We ran r2SCAN+SOC on WSnTe4 (Cm) (remark: doubtful: it includes the strain energy of another functional's geometry) and found that its enthalpy of formation is 0.15 eV atom⁻¹.
We ran SevenNet-l3i5+D3(BJ) (machine-learned potential) on Cd5Mg2Se2Te5 (R3m) and found that its enthalpy of formation is -0.55 eV atom⁻¹.